Computed values

crystal, symmetry, system, functional, remark, result
"SiH4 adsorbed on fluorinated bixbyite Y2O3(111), with 3.1 bridging F per nm²", -, "coverage 0.52 per nm², intact", r2SCAN+rVV10, -, minimum H-Y distance between adsorbate H and surface Y 2.35 Å; minimum Si-O distance between adsorbate Si and surface O 1.80 Å; largest change in d(Si–H) from the free to the adsorbed molecule 0.064 Å
a free-standing (100) film of 6 cation layers cut from monoclinic (P21/c) Hf0.5Zr0.5O2, -, "Hf and Zr in alternate planes, with 4 H2O taken up on each face per 27 Å² cell", r2SCAN+rVV10, not checked against measurements; some molecules are loosely bound and turn easily; sensitive to the arrangement of H; the k-mesh can miss a band edge, E_vac − E_VBM at the surface with the higher E_vac 7.66 eV; ionisation potential referenced to the lower of the two faces' vacuum levels 7.57 eV; E_vac − E_CBM at the surface with the higher vacuum level 3.35 eV; electron affinity of the surface with the lower vacuum level 3.27 eV; calculated band gap E_g (counting any surface states) 4.30 eV
amorphous SiO2 film on amorphous InGaZnO4, -, O atom (bonded to 2 Si at 1.67 to 1.68 Å and 1 In at 2.34 Å; 5.4 Å from the defect's centre; 2.9 Å into the amorphous SiO2 from the interface) at an O vacancy (charge +2; 1.3 Å into the amorphous InGaZnO4 from the interface) in a stack, PBEsol ΔSCF on HSE06 geometries, atoms' shifts narrowly missed their lab check; one small model of the interface; includes a wider rearrangement of the stack; atoms move off their sites; includes this model's interface dipole; not converged with the cell's size, "O 1s binding energy shift relative to the average inside the defect-free amorphous InGaZnO4 2.54 eV; initial-state component of the O 1s binding-energy shift, referenced to the average peak position inside the pristine a-InGaZnO4 1.14 eV"
amorphous InGaZnO4, -, "reaction In-O + H2O → In-OH + H-O of one molecule with one In-O bond, at one 2.12 Å bond picked for a low transition state, with the attacked In bonded to 6 O, and the leaving O to 1 Zn and 2 In at angles of 116° and 138° to the bond", rev-vdW-DF2 on r2SCAN+rVV10 geometries, the same calculation in r2SCAN+rVV10 missed its lab check on reaction energies; a learned potential made the glass; other bonds change too; the search is unsure in glasses with a metal; the attacked bond doesn't fully break, "Δ_rE relative to the infinitely separated molecule and glass, negative if exoergic -0.20 eV"
SiO2/4H-SiC structure with polar interfaces, -, Si atom (bonded to 4 C at 1.88 to 1.89 Å; 6.4 Å into the 4H-SiC from the interface at the C face (000-1) of 4H-SiC) in a stack, PBEsol ΔSCF on HSE06 geometries, atoms' shifts narrowly missed their lab check; one small model of the interface; the frozen core made Si's shifts 12% too large in test molecules, ΔBE(Si 2p) vs. the 4H-SiC interior mean 0.02 eV; initial-state term of ΔE_B(Si 2p) relative to the mean E_B inside the 4H-SiC 0.02 eV; Si 2p final-state shift vs. the mean BE inside the 4H-SiC 0.00 eV
non-crystalline Al2O3 with 7.2 OH groups per square nanometre and Mo(NMe2)3 grafted onto O by amine elimination between Mo(NMe2)4 and a surface O-H group, -, "reaction Mo(NMe2)3* + H2 → MoH(NMe2)2* + HNMe2, surface cell area 1.11 nm², p = 10 Pa", transition-state theory on r2SCAN+rVV10, not checked against measurements; one patch of a glass that a learned potential made; the path was followed in a higher electronic state; the precursor's own reaction is doubtful; the slab has a lower form, "E_a for desorption of the gaseous product (Arrhenius, 250 °C) 1.42 eV; base-10 logarithm of the Arrhenius A factor for release of the gaseous product from the surface, in s⁻¹, at 250 °C 18.4; common logarithm of k_des in s⁻¹ for the volatile product at 250 °C 4.7"
rutile TiO2, P42/mnm, "W on Ti's site, charge +1, spin 1/2, about D2h symmetry, nucleus: Ti with 6 O at 1.94 to 2.00 Å, 3.6 Å from the atom with the most spin, mean of 4 alike", HSE06, hardly checked against measurements for such a metal, isotropic hyperfine parameter a for ⁴⁷Ti -4.06 MHz; anisotropic HFCC b(⁴⁷Ti) in A∥ = A_iso + 2b -0.57 MHz
gas-phase reaction Al(CH3CH(CH2)CH3)2Cp → Al(CH3CH(CH2)CH3)2 + Cp, -, -, PBE0-D3(BJ), not checked against measurements, ΔH_rxn at 298 K 330.3 kJ/mol; entropy change of the reaction at 298 K and 1 bar 202 J/(mol K)
amorphous 2:1:1 indium-gallium-zinc oxide, -, "O atom (neighbours Zn at 1.93 Å (which has 4 O), In at 2.09 Å (6 O), In at 2.13 Å (5 O); 2.47 Å from the defect) at interstitial H (charge -1; as H on metal; nearest metals In at 1.8 Å, In at 2.3 Å, Zn at 2.4 Å, Zn at 3.0 Å and Zn at 3.1 Å)", LAK on r2SCAN geometries, such values missed their lab check; a learned potential made the glass; usually not the lowest form at this charge, ¹⁷O quadrupole coupling constant (C_Q) 4.44 MHz; electric field gradient asymmetry parameter 0.24
amorphous Ta2O5 surface with an OH density of 4.7 nm⁻², -, "MoO2Cl2 adsorbed, 1.27 nm² of surface per supercell", ωB97M-V//r2SCAN+rVV10, not checked against measurements; includes a surface proton's move; one patch of a glass that a learned potential made; the slab has a lower form, molecular adsorption energy (negative if bound) -1.62 eV
the reaction C2H2* → CHC* + H* on Pt(111), -, -, harmonic transition-state theory on RPBE//rev-vdW-DF2, -, "log10(k_f/s⁻¹) at 200 °C -0.1; log10(k_f/s⁻¹) at 300 °C 2.3; log10(k_f/s⁻¹) at 400 °C 3.9; log10 k_b (s⁻¹ per site, unit coverages) at 300 °C 7.2; log10 of the reactive sticking probability at 300 °C 0.0"
"indium zinc oxide (amorphous, 1 In per 2 Zn)", -, "O atom (bonded to 3 In and 1 Zn; 2.68 Å from the defect) at an O vacancy (charge +2; the missing O was bonded to 4 In; nearest metals In at 2.1 Å, In at 2.2 Å, In at 2.4 Å, In at 2.8 Å and Zn at 3.0 Å)", r²SCAN, "such values missed their lab check; a learned potential made the glass; includes a lasting rearrangement of the glass; the sign means little, as η is near 1", ¹⁷O quadrupole coupling constant (C_Q) -3.05 MHz; electric field gradient asymmetry parameter 0.99
"aqueous conversion of [Cu(H2P2O7)(H2O)5] (octahedral, doublet, ligand bound by 1 phosphoryl O, protonated at phosphoryl O ×2) to [Cu(H2P2O7)(H2O)3] (square pyramidal, doublet, ligand bound by 2 phosphoryl O, protonated at phosphoryl O ×2)", -, "balanced by liquid water; ligand, in any protonation state: pyrophosphate", PBE0-D3(BJ)/SMD//B3LYP-D4 with no outer waters, not checked against measurements, standard Gibbs free energy change at 25 °C -14.0 kJ/mol
t-phase (P42/nmc) Hf0.5Zr0.5O2 with Al and Ce dopants on 6.25% and 3.12% of the cation sites and compensating vacancies on 1.56% of the O sublattice, -, "cell and ions relaxed to zero stress, single Zr15Hf14Al2CeO63 SQS cell", r²SCAN, "the same calculation in r2SCAN+rVV10 missed its lab check; the tetragonal cell is distorted, and is tetragonal only on average", energy above the polar orthorhombic phase (Pca2_1) -18.6 meV per formula unit
HBr adsorption complex on an isolated two-dimensional WSe2 single layer, -, "non-dissociative adsorption, θ = 0.66 nm⁻²", r2SCAN+rVV10, -, smallest H-acceptor separation among adsorbate-donated Br-H···Se hydrogen bonds 2.54 Å; largest change in d(Br–H) from the free to the adsorbed molecule 0.012 Å
an O vacancy in amorphous In-Ga-Zn oxide (In:Ga:Zn = 2:3:1), -, 174-atom sample no. 5, r²SCAN, a learned potential made the glass; not checked against measurements, "percolation threshold energy for long-range hopping above the most stable site, charge state +2 1.37 eV"
surface reaction Mo(NH3)F6(ads) → Mo(NH2)(HF)F5(ads) on Mo/N-terminated β-Mo2N(001), -, -, harmonic transition-state theory on r2SCAN+rVV10//rev-vdW-DF2, "the same calculation in rev-vdW-DF2 missed its lab check on barriers; may include the slab's own magnetism; the program warned about an electronic state; only an estimate, as no saddle converged", log10(k_f/s⁻¹) at 200 °C -4.1; log10(k_f/s⁻¹) at 300 °C -1.0; log10(k_f/s⁻¹) at 400 °C 1.2; log10 k_r (s⁻¹) for the reverse reaction at 300 °C 6.9
IrAl, "Pm-3m, no. 221", "freestanding 1.06-nm-thick (110)-oriented thin film, slab of 5 atomic layers, ordered F adlayer (7.9 atoms/nm²) on the top surface", PBEsol on rescaled r2SCAN geometries, -, Fermi-level DOS normalized per conductor atom 0.292 states/(eV atom)
NiAl, "Pm-3m, no. 221", "vacancy-mediated migration of Li, replacing aluminum, paired with a vacancy on the Al sublattice, rich limits from elemental solids or vacancy formation energy falling to zero, secondary compounds ignored", optB86b-vdW on r2SCAN geometries, the same calculation in r2SCAN missed its lab check; an upper bound; diffusion in real samples may be far faster, Q with thermal equilibrium vacancies (Ni-rich limit) 2.71 eV; Q with thermal equilibrium vacancies (Al-rich limit) 3.78 eV
an isolated pair of neutral Ca and Pt atoms, -, "lowest electronic state found, the interaction energy over the bare nuclei's repulsion", scalar-relativistic r2SCAN, "not checked against measurements; lacks spin-orbit coupling, which matters here", screening function at an interatomic distance of 1 Å 0.00639; screening function at an interatomic distance of 1.1 Å 0.00435; screening function at an interatomic distance of 1.2 Å 0.00292; screening function at an interatomic distance of 1.3 Å 0.00190; screening function at an interatomic distance of 1.4 Å 0.00118; screening function at an interatomic distance of 1.5 Å 0.000667
interstitial H near the interface of pseudomorphic Al0.5Ga0.5N on GaN(0001), -, "5.3 Å into the GaN from interface 1, the Ga face, (0001), of GaN against Al0.5Ga0.5N, bonded to 1 N at charge +1, bonded to 3 Ga at charge -1, Fermi level at the VBM of GaN, against H2 molecules", HSE06, one site in one model; not checked against measurements, defect formation energy in charge state +1 -0.77 eV; defect formation energy in charge state 0 3.02 eV; defect formation energy in charge state -1 5.04 eV
bond scission in a free Ru(CO)2(NH3) molecule to form Ru(CO)(NH3) and CO, -, -, B2GP-PLYP-D3(BJ)//ωB97X-D3(BJ), not checked against measurements, 0 K bond dissociation energy 2.35 eV
the reaction CH3CH2OH* → CH2CH2OH* + H* on Ru(0001) precovered with 1.9 (EtCp) per nm², -, 1.59 nm² cell, rev-vdW-DF2, not checked against measurements, Δ_rE for separately adsorbed species -0.22 eV
Si segregant at the Ta-terminated Rh(111)/WC-type TaN(0001) coincidence interface, -, "one solute atom per 1.00 nm², with TaN strained 1.5% and 1.5% to fit a 16:13 surface-cell match at 13.9° rotation", RPBE, "the same calculation in r2SCAN missed its lab check; an idealized interface, with no sites tried inside the TaN; the conductor would break within itself first", "Rice-Wang ΔW_sep per solute, solute retained on the cleaved Rh surface (< 0 embrittling) -0.51 eV"